First-principles data

We ran PBEsol on HSE06 geometries on the Ca-Zr pair (Ca_Al–Zr_Al) in wurtzite AlN (charge +1, spin 1/2, about C1 symmetry, nucleus: Al with 4 N at 1.86 to 1.94 Å, 1.94 Å from the atom with the most spin) (remark: the isotropic part lacks core polarization) and found that its isotropic ²⁷Al HFCC is -14.6 MHz and its ²⁷Al anisotropic hyperfine constant b (A∥ = a + 2b) is 0.61 MHz.
We ran HSE06 hybrid DFT on the C-Cl pair (C_Al–Cl_O) in alpha-Al2O3 (charge +1, spin 1/2, about C1 symmetry, nucleus: Al with 6 O at 1.81 to 2.04 Å, 3.03 Å from the atom with the most spin) (remark: the isotropic part lacks core polarization) and found that its isotropic ²⁷Al HFCC is 18.7 MHz and its ²⁷Al anisotropic hyperfine constant b (A∥ = a + 2b) is 1.76 MHz.